r2SCAN gives InGa4AlNAs5 in Cm an enthalpy of formation of -0.4 eV/atom.